{"formula": "alpha-PtO2", "sg": "P-3m1", "xc": "DD-r2SCANH", "calculated smallest valence-to-conduction band gap at the same k-point [eV]": 3.236}
{"formula": "CsAgF2", "sg": "R-3m, No. 166", "xc": "mTASK", "CBM effective mass [m0]": 1.30}
{"formula": "Sc2BiSbO8", "sg": "Cmmm", "xc": "r2SCAN", "CBM effective mass [m0]": 0.31}
{"formula": "HfZrPtN", "sg": "P-6m2", "xc": "MACE-MPA-0 (machine-learned potential)", "volume [Å³ per atom]": 16}
{"formula": "Sr2Sc2InGa", "sg": "Imma, No. 74", "xc": "PET-MAD-S 1.6 (machine-learned potential)", "bulk modulus K [GPa]": 42}
{"formula": "Hf4AgZnN2", "sg": "P-6m2", "xc": "PET-MAD-S 1.6 (machine-learned potential)", "bulk modulus K [GPa]": 138}
{"formula": "Ga3BN2P2", "sg": "P-4m2", "xc": "LAK", "formation energy from the elements [eV atom⁻¹]": -0.4}
{"formula": "ordered Sn0.3Ge0.1Si0.6", "sg": "R3m, No. 160", "case": "shear strain of +3.38% between the [0001] and [11-20] directions", "xc": "r2SCAN", "average nearest-neighbor distance [Å]": 2.447, "shortest bond length from Ge to its first coordination sphere [Å]": 2.382, "maximum first-shell Ge–neighbour separation r_max [Å]": 2.580}